{"compound": "CoTlSi", "space_group": "P21/m", "method": "PBEsol", "mean distance from the Tl site to its 10 nearest neighbours [Å]": 2.996}